DFT results

Formula; Symmetry; System; Method; Calculated band gap [eV]
Nb2MoPt; P4/mmm, No. 123; -; AM05; 0.00
Rh3As2; P-4m2, No. 115; -; HSE06; 0.00
CsRbAgSb; Ama2, No. 40; -1.5% (001) biaxial strain; MN12-SX; 1.37
Ta2TiIr; Fm-3m, No. 225; -; HSE06; 0.00